First-principles data

When a 4H-SiC channel with an a-Zr0.8Mg0.2O1.8 dielectric is calculated with dielectric-dependent PBE0 (remark: a learned potential made the glass), the computed insulator gap is 5.876 eV.